Relaxed structures from a DFT study of Ru substituting for Si at the coincidence interface of C54 TiSi2(001) with two sheets of graphene

They can include metastable forms and reference structures, such as a clean host or a free molecule. Learned potentials proposed many of the starting structures, and made any amorphous part.

A periodic cell (RuSi63Ti32), relaxed in r2SCAN+rVV10:
96
Lattice="9.5415 0 0 4.7707 8.214 8.507 4.7707 -8.214 8.507" pbc="T T T"
Ti 5.973 -2.042 2.124
Si 3.582 -0.702 2.124
Si 8.358 -0.715 2.129
Si 1.193 0.721 2.124
Si 5.967 0.731 2.127
Si 4.785 -2.768 4.243
Si 2.385 -1.328 4.239
Si 9.61 -2.758 4.284
Si 7.167 -1.333 4.256
Ti 4.778 0.008 4.253
Ti 9.547 0.004 4.262
Si 7.161 1.334 4.258
Si 11.925 1.331 4.256
Si 4.768 2.77 4.264
Si 9.538 2.775 4.255
Ti 11.92 4.102 4.265
Ti 5.961 -6.152 6.378
Si 8.361 -4.797 6.383
Si 13.104 -4.796 6.376
Ru 10.732 -3.668 6.38
Si 5.961 -3.394 6.38
Ti 8.353 -2.072 6.387
Ti 13.112 -2.071 6.369
Si 10.732 -0.884 6.379
Si 5.963 -0.724 6.379
Si 8.356 0.705 6.385
Si 13.109 0.706 6.375
Ti 5.961 2.043 6.378
Ti 10.733 2.049 6.378
Si 8.347 3.387 6.376
Si 13.119 3.388 6.383
Si 5.962 4.825 6.379
Si 10.732 4.83 6.38
Ti 8.349 6.16 6.378
Ti 13.115 6.16 6.378
Ti 7.154 -8.21 8.505
Ti 11.927 -8.203 8.508
Si 4.777 -6.884 8.51
Si 9.525 -6.888 8.527
Si 7.15 -5.442 8.51
Si 11.909 -5.408 8.507
Ti 14.306 -4.106 8.512
Si 7.139 -2.768 8.515
Si 11.858 -2.759 8.473
Si 9.537 -1.33 8.518
Si 14.297 -1.332 8.501
Ti 7.145 0.008 8.508
Ti 11.917 0.004 8.497
Si 9.54 1.333 8.501
Si 14.304 1.335 8.5
Si 7.154 2.771 8.496
Si 11.926 2.774 8.504
Ti 9.544 4.103 8.495
Ti 14.308 4.117 8.502
Si 7.155 5.441 8.492
Si 11.929 5.44 8.508
Si 9.539 6.881 8.503
Si 14.308 6.888 8.501
Ti 9.506 -4.081 8.577
Ti 13.117 -6.156 10.633
Ti 8.343 -6.149 10.643
Si 15.496 -4.818 10.641
Si 13.1 -3.372 10.63
Ti 10.721 -2.053 10.648
Ti 15.491 -2.041 10.632
Si 8.342 -0.701 10.633
Si 13.107 -0.714 10.629
Si 10.729 0.722 10.634
Si 15.497 0.733 10.632
Ti 8.349 2.064 10.621
Ti 13.118 2.059 10.632
Si 5.958 3.396 10.608
Si 10.741 3.397 10.624
Si 8.371 4.848 10.591
Si 13.132 4.843 10.636
Ti 5.972 6.161 10.615
Si 10.737 -4.819 10.658
Si 8.322 -3.366 10.675
Si 7.171 1.327 12.739
Ti 7.188 4.134 12.691
Ti 11.929 -4.098 12.766
Si 9.539 -2.774 12.772
Si 14.307 -2.774 12.756
Si 11.926 -1.328 12.764
Si 16.695 -1.335 12.762
Ti 9.54 0.003 12.762
Ti 14.309 0.011 12.759
Si 11.916 1.331 12.754
Si 9.543 2.772 12.755
Si 14.325 2.807 12.76
Ti 11.929 4.107 12.757
Si 10.732 -0.719 14.886
Si 15.505 -0.746 14.886
Si 8.36 0.74 14.885
Si 13.103 0.74 14.888
Ti 15.503 2.01 14.886

A periodic cell (C48RuSi41Ti21), relaxed in r2SCAN+rVV10 with the first 33 atoms held:
111
Lattice="7.103 4.1253 0 -7.1453 4.1253 0 0.7723 -0.3913 22.6461" pbc="T T T"
C 6.3 3.184 16.144
C 0.373 1.12 16.191
C 2.747 1.121 16.25
C -0.817 1.809 16.179
C 1.558 1.809 16.234
C 3.932 1.809 16.219
C -0.826 3.184 16.191
C 1.55 3.184 16.238
C 3.924 3.184 16.204
C -2.015 3.872 16.206
C 0.36 3.873 16.208
C 2.735 3.872 16.236
C 5.109 3.873 16.162
C 7.485 3.872 16.178
C -2.023 5.246 16.186
C 0.351 5.247 16.192
C 5.1 5.247 16.18
C -0.837 5.934 16.155
C 1.536 5.935 16.239
C 3.912 5.934 16.238
C 1.527 7.309 16.238
C -3.199 3.184 16.254
C -4.39 3.873 16.267
C 2.726 5.246 16.253
Ti 2.7 6.632 19.547
Si 2.602 1.173 19.602
Ti 0.351 2.51 19.553
Ti 5.094 2.506 19.554
Si -1.908 3.836 19.601
Si 2.838 3.839 19.601
Si 7.571 3.85 19.591
Si 0.211 5.307 19.597
Si 4.976 5.291 19.595
Ti 0.766 0.834 1.185
Si -1.579 2.218 1.197
Si 3.172 2.215 1.193
Si -4.034 3.577 1.192
Si 0.714 3.579 1.193
Si 5.466 3.577 1.191
Ti -1.629 4.96 1.19
Ti 3.12 4.961 1.184
Si 0.774 6.344 1.185
Si -0.452 1.502 3.314
Ti -2.805 2.896 3.322
Ti 1.94 2.898 3.318
Si -5.157 4.303 3.309
Si -0.411 4.295 3.316
Si 4.335 4.287 3.304
Si -2.854 5.618 3.317
Si 1.899 5.631 3.299
Ti -0.452 7.023 3.313
Ti -0.437 2.9 5.426
Ti 4.319 2.9 5.414
Si 1.936 4.311 5.434
Si 6.706 4.291 5.445
Si 4.306 5.609 5.448
Ti 1.916 7.023 5.404
Si 1.914 1.508 5.465
Si -2.779 4.29 5.467
Si -0.492 5.636 5.46
Si 3.073 3.52 7.501
Si -6.285 3.692 7.513
Si 3.159 6.412 7.501
Si 0.738 2.287 7.584
Si -1.629 3.508 7.607
Ti 5.523 4.903 7.636
Ti -4.002 4.961 7.636
Ti 0.72 5.025 7.609
Si -1.71 6.294 7.557
Ru 3.167 4.943 9.349
Si -0.188 6.854 9.399
Ti 0.826 0.964 9.735
Si 3.285 2.476 9.685
Si -4.325 3.245 9.671
Si 0.963 3.588 9.656
Ti -1.78 4.89 9.732
Si -1.842 2.229 9.751
Ti 5.195 3.862 10.795
C -1.889 5.129 12.691
C -1.896 6.513 12.703
C 0.516 1.022 12.8
C 4.056 3.079 12.832
C -3.073 4.448 12.826
C -0.695 4.449 12.787
C 6.428 4.454 12.772
C -0.704 7.2 12.751
C -1.876 2.398 12.902
C 0.502 2.393 12.889
C 2.869 2.388 12.906
C -0.691 3.081 12.874
C -5.444 4.453 12.871
C 4.047 4.454 12.936
C -4.263 5.143 12.881
C 0.492 5.141 12.891
C 5.234 5.144 12.869
C 0.488 6.51 12.857
C 1.664 7.2 12.949
C -3.065 3.081 12.953
C 1.686 3.078 12.97
C 1.675 4.455 13.014
C 2.857 5.145 13.047
C 2.852 6.517 13.041
Si 1.552 1.84 21.713
Si -0.862 3.171 21.713
Si 3.887 3.171 21.712
Ti -3.228 4.567 21.665
Ti 1.522 4.569 21.665
Ti 6.272 4.568 21.675
Si -0.844 5.964 21.712
Si 3.909 5.964 21.705
Si 1.49 7.301 21.703

A periodic cell (C48RuSi41Ti21), relaxed in r2SCAN+rVV10 with the first 33 atoms held:
111
Lattice="7.103 4.1253 0 -7.1453 4.1253 0 0.7723 -0.3913 22.6461" pbc="T T T"
C 6.3 3.184 16.144
C 0.373 1.12 16.191
C 2.747 1.121 16.25
C -0.817 1.809 16.179
C 1.558 1.809 16.234
C 3.932 1.809 16.219
C -0.826 3.184 16.191
C 1.55 3.184 16.238
C 3.924 3.184 16.204
C -2.015 3.872 16.206
C 0.36 3.873 16.208
C 2.735 3.872 16.236
C 5.109 3.873 16.162
C 7.485 3.872 16.178
C -2.023 5.246 16.186
C 0.351 5.247 16.192
C 5.1 5.247 16.18
C -0.837 5.934 16.155
C 1.536 5.935 16.239
C 3.912 5.934 16.238
C 1.527 7.309 16.238
C -3.199 3.184 16.254
C -4.39 3.873 16.267
C 2.726 5.246 16.253
Ti 2.7 6.632 19.547
Si 2.602 1.173 19.602
Ti 0.351 2.51 19.553
Ti 5.094 2.506 19.554
Si -1.908 3.836 19.601
Si 2.838 3.839 19.601
Si 7.571 3.85 19.591
Si 0.211 5.307 19.597
Si 4.976 5.291 19.595
Ti 0.775 0.83 1.179
Si -1.569 2.212 1.18
Si 3.179 2.214 1.183
Si -4.03 3.577 1.183
Si 0.72 3.58 1.182
Si 5.464 3.58 1.191
Ti -1.625 4.959 1.181
Ti 3.125 4.957 1.182
Si 0.778 6.34 1.182
Si -0.46 1.479 3.301
Ti -2.796 2.884 3.293
Ti 1.939 2.898 3.3
Si -5.15 4.292 3.308
Si -0.414 4.29 3.304
Si 4.351 4.308 3.321
Si -2.843 5.624 3.305
Si 1.906 5.642 3.306
Ti -0.447 7.017 3.301
Si 1.902 1.514 5.429
Ti -0.422 2.88 5.396
Ti 4.311 2.908 5.414
Si -2.786 4.258 5.401
Si 1.94 4.311 5.416
Si 6.75 4.271 5.442
Si -0.431 5.648 5.45
Si 4.245 5.667 5.521
Ti 1.958 7.028 5.451
Si -1.678 3.473 7.478
Si 3.068 3.691 7.51
Ti -3.991 5.029 7.52
Si -1.705 6.234 7.47
Si 0.749 2.284 7.566
Ti 5.572 4.842 7.597
Ti 0.734 5.003 7.633
Si -6.072 3.537 7.722
Ru 3.311 6.289 7.92
Si -0.491 6.928 9.364
Si 0.479 3.529 9.643
Ti -1.939 4.795 9.637
Si 3.031 2.26 9.679
Si 2.718 4.85 9.703
Ti 0.611 0.999 9.769
Si -1.975 2.178 9.756
Si -4.389 3.668 9.761
Ti 4.866 3.829 10.822
C 0.234 1.011 12.79
C -0.983 4.439 12.84
C 6.142 4.445 12.751
C -2.178 5.12 12.808
C -2.183 6.503 12.769
C -0.991 7.189 12.768
C 0.217 2.382 12.883
C -0.978 3.069 12.903
C 3.768 3.069 12.887
C -5.731 4.443 12.921
C 0.206 5.132 12.906
C 4.947 5.135 12.889
C 0.203 6.501 12.87
C -2.162 2.388 12.962
C 2.582 2.377 12.97
C 1.398 3.068 12.987
C -3.358 4.441 12.97
C 1.389 4.446 13.035
C 3.762 4.446 12.982
C -4.55 5.133 12.985
C 1.377 7.19 12.99
C -3.348 3.071 13.06
C 2.57 5.135 13.104
C 2.564 6.506 13.109
Si 1.551 1.841 21.709
Si -0.859 3.169 21.708
Si 3.889 3.171 21.709
Ti -3.228 4.566 21.66
Ti 1.523 4.569 21.66
Ti 6.272 4.566 21.668
Si -0.842 5.966 21.709
Si 3.908 5.96 21.703
Si 1.489 7.3 21.7

A periodic cell (C48RuSi41Ti21), relaxed in r2SCAN+rVV10 with the first 33 atoms held:
111
Lattice="7.103 4.1253 0 -7.1453 4.1253 0 0.7723 -0.3913 22.6461" pbc="T T T"
C 6.3 3.184 16.144
C 0.373 1.12 16.191
C 2.747 1.121 16.25
C -0.817 1.809 16.179
C 1.558 1.809 16.234
C 3.932 1.809 16.219
C -0.826 3.184 16.191
C 1.55 3.184 16.238
C 3.924 3.184 16.204
C -2.015 3.872 16.206
C 0.36 3.873 16.208
C 2.735 3.872 16.236
C 5.109 3.873 16.162
C 7.485 3.872 16.178
C -2.023 5.246 16.186
C 0.351 5.247 16.192
C 5.1 5.247 16.18
C -0.837 5.934 16.155
C 1.536 5.935 16.239
C 3.912 5.934 16.238
C 1.527 7.309 16.238
C -3.199 3.184 16.254
C -4.39 3.873 16.267
C 2.726 5.246 16.253
Ti 2.7 6.632 19.547
Si 2.602 1.173 19.602
Ti 0.351 2.51 19.553
Ti 5.094 2.506 19.554
Si -1.908 3.836 19.601
Si 2.838 3.839 19.601
Si 7.571 3.85 19.591
Si 0.211 5.307 19.597
Si 4.976 5.291 19.595
Ti 0.766 0.835 1.184
Si -1.578 2.216 1.191
Si 3.172 2.215 1.191
Si -4.036 3.577 1.185
Si 0.711 3.582 1.187
Si 5.469 3.578 1.191
Ti -1.63 4.962 1.19
Ti 3.12 4.962 1.187
Si 0.785 6.338 1.191
Si -0.447 1.509 3.314
Ti -2.8 2.9 3.306
Ti 1.94 2.909 3.309
Si -5.164 4.292 3.306
Si -0.396 4.31 3.322
Si 4.336 4.276 3.311
Si -2.849 5.628 3.317
Si 1.892 5.609 3.324
Ti -0.45 7.024 3.308
Si 1.929 1.527 5.414
Ti -0.447 2.908 5.425
Si -2.764 4.291 5.441
Si 6.662 4.273 5.443
Si 4.278 5.604 5.413
Ti 1.907 7.018 5.418
Ti 4.29 2.89 5.455
Si 1.988 4.248 5.542
Si -0.52 5.651 5.465
Si 0.864 2.308 7.503
Si -6.321 3.701 7.485
Ti -4.016 4.908 7.538
Si 3.169 6.321 7.516
Si -1.642 3.483 7.598
Ti 5.485 4.937 7.593
Ti 0.667 5.036 7.612
Si -1.955 6.427 7.789
Ru 3.053 3.73 7.902
Si -0.149 6.858 9.397
Si 0.981 3.496 9.623
Ti 0.894 0.946 9.706
Si -1.512 2.223 9.723
Si 3.273 2.173 9.731
Si -4.071 3.551 9.696
Si 3.177 5.25 9.748
Ti -1.601 4.805 9.771
Ti 5.089 3.839 10.695
C -1.922 6.495 12.648
C 6.407 4.433 12.687
C -1.913 5.109 12.673
C -0.726 7.18 12.684
C 0.497 1.001 12.781
C -0.713 3.058 12.843
C 4.031 3.059 12.826
C -0.716 4.428 12.754
C 5.209 5.123 12.806
C 0.466 6.491 12.832
C -1.899 2.375 12.875
C 0.481 2.37 12.892
C -5.467 4.432 12.895
C -3.093 4.429 12.86
C 4.025 4.432 12.932
C -4.283 5.122 12.937
C 0.47 5.121 12.882
C 2.848 2.367 12.957
C -3.085 3.059 12.97
C 1.662 3.056 13.016
C 1.64 7.179 12.962
C 1.651 4.434 13.054
C 2.835 5.122 13.093
C 2.83 6.495 13.071
Si 1.554 1.842 21.711
Si -0.859 3.172 21.712
Si 3.889 3.173 21.712
Ti -3.226 4.569 21.663
Ti 1.523 4.571 21.662
Ti 6.273 4.569 21.674
Si -0.841 5.965 21.711
Si 3.907 5.962 21.704
Si 1.489 7.299 21.704

A periodic cell (C48RuSi41Ti21), relaxed in r2SCAN+rVV10 with the first 33 atoms held:
111
Lattice="7.103 4.1253 0 -7.1453 4.1253 0 0.7723 -0.3913 22.6461" pbc="T T T"
C 6.3 3.184 16.144
C 0.373 1.12 16.191
C 2.747 1.121 16.25
C -0.817 1.809 16.179
C 1.558 1.809 16.234
C 3.932 1.809 16.219
C -0.826 3.184 16.191
C 1.55 3.184 16.238
C 3.924 3.184 16.204
C -2.015 3.872 16.206
C 0.36 3.873 16.208
C 2.735 3.872 16.236
C 5.109 3.873 16.162
C 7.485 3.872 16.178
C -2.023 5.246 16.186
C 0.351 5.247 16.192
C 5.1 5.247 16.18
C -0.837 5.934 16.155
C 1.536 5.935 16.239
C 3.912 5.934 16.238
C 1.527 7.309 16.238
C -3.199 3.184 16.254
C -4.39 3.873 16.267
C 2.726 5.246 16.253
Ti 2.7 6.632 19.547
Si 2.602 1.173 19.602
Ti 0.351 2.51 19.553
Ti 5.094 2.506 19.554
Si -1.908 3.836 19.601
Si 2.838 3.839 19.601
Si 7.571 3.85 19.591
Si 0.211 5.307 19.597
Si 4.976 5.291 19.595
Ti 0.773 0.836 1.18
Si -1.568 2.218 1.192
Si 3.179 2.215 1.19
Si -4.027 3.575 1.184
Si 0.719 3.58 1.188
Si 5.476 3.577 1.197
Ti -1.622 4.962 1.19
Ti 3.128 4.961 1.187
Si 0.782 6.346 1.188
Si -0.443 1.497 3.309
Ti -2.795 2.895 3.308
Ti 1.951 2.91 3.308
Si -5.14 4.302 3.295
Si -0.399 4.299 3.317
Si 4.35 4.284 3.313
Si -2.846 5.629 3.316
Si 1.901 5.631 3.31
Ti -0.442 7.02 3.325
Si 1.911 1.52 5.402
Ti -0.426 2.889 5.418
Ti 4.32 2.904 5.45
Si -2.753 4.272 5.429
Si 4.298 5.615 5.442
Ti 1.927 7.034 5.421
Si 1.971 4.32 5.467
Si 6.71 4.284 5.464
Si -0.45 5.624 5.489
Si -3.907 2.346 7.491
Si 0.789 2.264 7.542
Ti -4 5.001 7.544
Si -1.715 6.264 7.544
Si -1.561 3.512 7.57
Si 3.076 3.509 7.579
Si -6.243 3.668 7.568
Ti 5.512 4.9 7.629
Ti 0.785 5.022 7.702
Si 3.087 5.059 9.45
Si -0.339 6.901 9.381
Si 0.518 3.438 9.642
Ru -4.096 3.498 9.603
Ti 0.734 0.957 9.723
Ti -1.858 4.861 9.685
Si 3.092 2.111 9.803
Si -1.733 2.262 9.793
Ti 4.979 3.843 10.735
C 6.267 4.434 12.716
C -2.06 6.492 12.715
C -0.868 7.18 12.707
C 0.356 1.002 12.81
C 3.892 3.058 12.838
C -0.861 4.428 12.835
C -2.053 5.11 12.785
C 5.071 5.125 12.831
C 0.325 6.49 12.801
C -2.038 2.376 12.934
C 0.34 2.37 12.924
C -0.854 3.058 12.918
C -5.607 4.435 12.906
C -3.233 4.431 12.943
C 3.885 4.435 12.898
C 0.329 5.122 12.865
C 1.502 7.181 12.907
C 2.707 2.368 12.97
C -3.224 3.06 13.005
C 1.523 3.057 13.003
C 1.512 4.435 12.986
C -4.425 5.123 12.982
C 2.693 5.125 13.003
C 2.689 6.495 13.012
Si 1.555 1.844 21.711
Si -0.86 3.172 21.713
Si 3.888 3.174 21.712
Ti -3.225 4.569 21.664
Ti 1.524 4.572 21.664
Ti 6.274 4.569 21.675
Si -0.841 5.966 21.711
Si 3.91 5.962 21.704
Si 1.493 7.302 21.703

A periodic cell (C48RuSi41Ti21), relaxed in r2SCAN+rVV10 with the first 33 atoms held:
111
Lattice="7.103 4.1253 0 -7.1453 4.1253 0 0.7723 -0.3913 22.6461" pbc="T T T"
C 6.3 3.184 16.144
C 0.373 1.12 16.191
C 2.747 1.121 16.25
C -0.817 1.809 16.179
C 1.558 1.809 16.234
C 3.932 1.809 16.219
C -0.826 3.184 16.191
C 1.55 3.184 16.238
C 3.924 3.184 16.204
C -2.015 3.872 16.206
C 0.36 3.873 16.208
C 2.735 3.872 16.236
C 5.109 3.873 16.162
C 7.485 3.872 16.178
C -2.023 5.246 16.186
C 0.351 5.247 16.192
C 5.1 5.247 16.18
C -0.837 5.934 16.155
C 1.536 5.935 16.239
C 3.912 5.934 16.238
C 1.527 7.309 16.238
C -3.199 3.184 16.254
C -4.39 3.873 16.267
C 2.726 5.246 16.253
Ti 2.7 6.632 19.547
Si 2.602 1.173 19.602
Ti 0.351 2.51 19.553
Ti 5.094 2.506 19.554
Si -1.908 3.836 19.601
Si 2.838 3.839 19.601
Si 7.571 3.85 19.591
Si 0.211 5.307 19.597
Si 4.976 5.291 19.595
Ti 0.766 0.832 1.185
Si -1.575 2.216 1.193
Si 3.179 2.212 1.194
Si -4.031 3.576 1.182
Si 0.718 3.579 1.185
Si 5.466 3.576 1.189
Ti -1.629 4.962 1.181
Ti 3.124 4.962 1.187
Si 0.778 6.343 1.184
Si -0.446 1.498 3.309
Ti -2.804 2.897 3.309
Ti 1.941 2.908 3.305
Si -5.141 4.3 3.309
Si -0.407 4.29 3.302
Si 4.337 4.282 3.31
Si -2.858 5.605 3.32
Si 1.902 5.633 3.314
Ti -0.444 7.021 3.313
Si 1.86 1.531 5.399
Ti -0.469 2.894 5.423
Ti 4.324 2.883 5.422
Si -0.446 5.614 5.441
Si 4.295 5.613 5.431
Ti 1.924 7.026 5.436
Si -2.7 4.247 5.515
Si 1.915 4.303 5.458
Si 6.67 4.273 5.461
Si -3.836 2.318 7.487
Si 3.042 3.418 7.491
Si -6.31 3.691 7.497
Ti -4.085 4.99 7.507
Si -1.683 6.045 7.502
Si 0.532 2.297 7.632
Ti 5.45 4.835 7.639
Ti 0.767 4.99 7.679
Ru -1.842 3.586 7.991
Si 3.12 4.897 9.342
Si -0.364 6.948 9.3
Ti 0.989 0.855 9.701
Si 3.253 2.219 9.739
Si 0.721 3.445 9.717
Si -3.811 3.705 9.738
Si -1.369 2.13 9.838
Ti -1.544 4.862 10.138
Ti 5.077 3.93 10.768
C -1.97 5.156 12.72
C -1.975 6.542 12.672
C -0.782 7.232 12.732
C 3.976 3.109 12.823
C -0.773 4.472 12.769
C 6.35 4.481 12.785
C 0.416 5.17 12.829
C 0.412 6.54 12.822
C 0.439 1.049 12.867
C 0.424 2.417 12.943
C 2.793 2.416 12.934
C -0.769 3.104 12.92
C -5.523 4.482 12.932
C -3.149 4.478 12.922
C 3.969 4.482 12.933
C 5.156 5.175 12.899
C -1.954 2.424 12.995
C -3.141 3.109 13.049
C 1.608 3.106 12.974
C 1.597 4.484 12.967
C -4.338 5.172 12.958
C 2.777 5.173 13.03
C 1.585 7.227 12.957
C 2.774 6.544 13.062
Si 1.553 1.839 21.711
Si -0.859 3.17 21.712
Si 3.889 3.172 21.712
Ti -3.225 4.567 21.664
Ti 1.522 4.571 21.663
Ti 6.274 4.569 21.671
Si -0.844 5.966 21.709
Si 3.91 5.962 21.703
Si 1.491 7.3 21.702

A periodic cell (C48RuSi41Ti21), relaxed in r2SCAN+rVV10 with the first 33 atoms held:
111
Lattice="7.103 4.1253 0 -7.1453 4.1253 0 0.7723 -0.3913 22.6461" pbc="T T T"
C 6.3 3.184 16.144
C 0.373 1.12 16.191
C 2.747 1.121 16.25
C -0.817 1.809 16.179
C 1.558 1.809 16.234
C 3.932 1.809 16.219
C -0.826 3.184 16.191
C 1.55 3.184 16.238
C 3.924 3.184 16.204
C -2.015 3.872 16.206
C 0.36 3.873 16.208
C 2.735 3.872 16.236
C 5.109 3.873 16.162
C 7.485 3.872 16.178
C -2.023 5.246 16.186
C 0.351 5.247 16.192
C 5.1 5.247 16.18
C -0.837 5.934 16.155
C 1.536 5.935 16.239
C 3.912 5.934 16.238
C 1.527 7.309 16.238
C -3.199 3.184 16.254
C -4.39 3.873 16.267
C 2.726 5.246 16.253
Ti 2.7 6.632 19.547
Si 2.602 1.173 19.602
Ti 0.351 2.51 19.553
Ti 5.094 2.506 19.554
Si -1.908 3.836 19.601
Si 2.838 3.839 19.601
Si 7.571 3.85 19.591
Si 0.211 5.307 19.597
Si 4.976 5.291 19.595
Ti 0.78 0.83 1.182
Si -1.564 2.214 1.19
Si 3.18 2.213 1.18
Si -4.029 3.579 1.189
Si 0.724 3.579 1.188
Si 5.48 3.574 1.19
Ti -1.615 4.958 1.186
Ti 3.131 4.958 1.186
Si 0.791 6.343 1.187
Si -0.439 1.501 3.308
Ti -2.789 2.889 3.3
Ti 1.956 2.9 3.303
Si -5.134 4.308 3.32
Si -0.4 4.293 3.316
Si 4.348 4.286 3.309
Si -2.852 5.615 3.307
Si 1.913 5.634 3.312
Ti -0.448 7.013 3.318
Ti -0.389 2.889 5.44
Ti 4.331 2.897 5.42
Si -2.704 4.272 5.396
Si 1.937 4.304 5.437
Si 6.706 4.287 5.44
Si 4.323 5.619 5.443
Ti 1.936 7.035 5.433
Si 1.864 1.543 5.49
Si -0.418 5.63 5.482
Si -3.873 2.394 7.505
Si 3.01 3.535 7.474
Si -6.299 3.874 7.522
Ti -3.888 4.975 7.503
Si -1.663 6.285 7.49
Ti 5.472 4.912 7.641
Si -1.399 3.432 7.686
Ti 0.776 5.042 7.687
Ru 1.013 2.188 7.938
Si -0.383 7.006 9.326
Si 2.97 5.092 9.38
Si 2.952 2.187 9.731
Si -4.199 3.659 9.705
Ti -1.884 4.968 9.674
Si -1.836 2.268 9.822
Si 0.329 3.571 9.765
Ti 0.672 0.986 10.106
Ti 4.887 3.941 10.701
C 0.244 1.081 12.743
C 4.971 2.444 12.718
C 6.163 3.13 12.703
C 6.152 4.511 12.663
C -2.165 5.188 12.818
C 4.955 5.202 12.793
C 0.21 6.566 12.833
C 1.428 0.386 12.856
C 0.228 2.449 12.901
C -2.153 2.453 12.914
C -0.968 3.135 12.929
C 3.776 3.135 12.859
C -0.974 4.507 12.888
C 3.772 4.511 12.904
C 0.214 5.199 12.927
C 1.388 7.256 12.916
C 2.608 1.076 12.97
C 2.597 2.447 13.001
C -3.339 3.136 13.003
C 1.41 3.135 13.034
C -3.347 4.509 12.957
C 1.399 4.511 13.045
C 2.581 5.201 13.038
C 2.574 6.573 13.029
Si 1.554 1.84 21.712
Si -0.859 3.17 21.711
Si 3.889 3.171 21.709
Ti -3.227 4.567 21.662
Ti 1.523 4.569 21.66
Ti 6.274 4.567 21.674
Si -0.843 5.964 21.709
Si 3.91 5.962 21.705
Si 1.493 7.299 21.703

A slab (C48RuSi41Ti21), relaxed in r2SCAN+rVV10 with the first 33 atoms held:
111
Lattice="7.103 4.1253 0 -7.1453 4.1253 0 0 0 32.85" pbc="T T F"
C 0.373 1.12 9.804
C -0.817 1.809 9.791
C 1.558 1.809 9.846
C -0.826 3.184 9.804
C 1.55 3.184 9.85
C 3.924 3.184 9.816
C -2.015 3.872 9.819
C 0.36 3.873 9.82
C 2.735 3.872 9.849
C 5.109 3.873 9.774
C -2.023 5.246 9.799
C 0.351 5.247 9.805
C 5.1 5.247 9.793
C -3.213 5.934 9.832
C -0.837 5.934 9.768
C -0.845 7.309 9.757
C 0.34 7.997 9.791
C -3.199 3.184 9.867
C -4.39 3.873 9.879
C -4.398 5.246 9.863
C 2.726 5.246 9.866
C 1.536 5.935 9.852
C 3.912 5.934 9.851
C 1.527 7.309 9.851
Ti 0.351 2.51 13.166
Si -1.908 3.836 13.214
Si 2.838 3.839 13.213
Si -4.543 5.298 13.215
Si 0.211 5.307 13.21
Si 4.976 5.291 13.208
Ti -2.051 6.631 13.166
Ti 2.7 6.632 13.16
Si 0.426 7.975 13.204
C -0.788 0.522 6.474
C -1.978 1.211 6.484
C 0.397 1.211 6.485
C -4.361 2.585 6.508
C -1.986 2.585 6.491
C 0.388 2.585 6.489
C 2.763 2.585 6.503
C -5.551 3.273 6.497
C -3.176 3.273 6.505
C -0.801 3.273 6.485
C 1.574 3.273 6.499
C 3.948 3.273 6.492
C -5.559 4.648 6.498
C -3.184 4.648 6.502
C -0.81 4.648 6.481
C 1.565 4.648 6.498
C 3.94 4.648 6.494
C -4.374 5.336 6.506
C -1.999 5.336 6.485
C 0.376 5.336 6.484
C 2.75 5.336 6.504
C -2.008 6.71 6.479
C 0.367 6.71 6.48
C -0.822 7.399 6.471
Si 1.556 1.841 15.325
Si -0.86 3.17 15.324
Si 3.89 3.171 15.323
Ti -3.225 4.568 15.276
Ti 1.524 4.57 15.277
Ti 6.274 4.57 15.284
Si -0.842 5.966 15.321
Si 3.91 5.966 15.316
Si 1.491 7.299 15.316
Si -3.256 3.185 17.446
Ti -5.599 4.567 17.446
Ti -0.849 4.569 17.443
Ti 3.898 4.57 17.441
Si -3.197 5.95 17.449
Si 1.556 5.949 17.445
Si -0.899 7.314 17.444
Si -0.796 1.823 17.451
Si 1.495 3.189 17.453
Si 0.327 1.111 19.572
Ti -2.022 2.509 19.565
Ti 2.723 2.505 19.573
Si -4.377 3.898 19.575
Si 0.373 3.903 19.571
Si 5.119 3.898 19.552
Si -2.075 5.224 19.568
Si 2.685 5.245 19.574
Ti 0.327 6.627 19.561
Ti 0.361 2.507 21.69
Si -6.726 3.885 21.698
Si -1.998 3.897 21.717
Si 2.729 3.907 21.701
Si -4.452 5.225 21.715
Si 0.275 5.247 21.71
Si 5.073 5.223 21.666
Ti -2.041 6.631 21.661
Ti 2.677 6.636 21.704
Si -3.136 1.885 23.761
Si 1.596 1.881 23.85
Si 3.9 3.097 23.797
Ti 6.294 4.548 23.776
Ti 1.497 4.588 23.837
Si -0.893 5.931 23.829
Si -0.837 3.115 23.869
Ti -3.235 4.534 23.868
Si 1.469 7.308 23.951
Ru 3.93 4.585 25.62
Si -3.143 2.96 25.974
Si 1.792 3.226 25.993
Ti -0.747 4.418 26
Ti -5.239 4.672 26.023
Si -2.942 6.197 26.025
Ti -0.481 7.216 25.983
Si -0.924 1.669 26.059
Si 1.75 5.889 26.23
